At the r²SCAN+rVV10 level, a shorted metal-ferroelectric-metal structure of Pca2_1 Hf0.5Zr0.5O2(001) with O-terminated IrO2(100) as top and bottom electrodes (8 cation planes thick, ordered alloy, rutile IrO2 strained to fit the film, abrupt single-domain model, polarization counted from cubic fluorite, with 1 O added for each outermost cation at its top interface, polarized toward the top interface, at the interface that the polarization points away from) (remark: not checked against measurements) shows a Hf(film)–Ir(electrode) contacts per unit interface area of 6.3 per nm², a minimum distance between Hf in the film and Ir in the electrode of 3.11 Å and an average length of interfacial contacts between Hf atoms of the film and Ir atoms of the electrode of 3.31 Å.